Simulation summary

crystal, system, method, remark, tilt angle of the tails relative to the surface normal [°]
clean (0001) facet of α-phase Al₂O₃, "ordered monolayer of the sulfonic acid C18H38O3S (R-SO3H → RSO3* + H*, R = octadecyl, H* on a surface anion), 2.56 molecules per square nanometre, with 1 in the computational cell", rev-vdW-DF2, this kind of calculation missed its lab check; such tilts were far too large, 63
bare monoclinic HfO₂(001) substrate, "ordered monolayer of the amine C4H11N (R-NH2 → RNH2*, R = butyl), 3.79 molecules per square nanometre, with 1 in the computational cell", rev-vdW-DF2, this kind of calculation missed its lab check; such tilts were far too large, 62